Calculated properties

formula  system  method  smallest bond length d(Ti–F) [angstrom]  maximum bond distance r_max(Ti–F) [angstrom]  smallest bond length d(Ti–O) [angstrom]  maximum bond distance r_max(Ti–O) [angstrom]  interatomic distance of the Ti-O bond (substrate to adsorbate) [angstrom]
fluorine-passivated anatase TiO2(101), 5.2 terminal + 5.2 bridging F per nm²  surface Ti atom (bonded to 2 F and 4 O, and to O of the adsorbate; 1.5 Å below the adsorbate-free surface's top heavy atom) beside intact adsorbed MeOH, adsorbed at an areal density of 0.86/nm²  r2SCAN+rVV10  1.76  1.96  1.89  2.23  2.18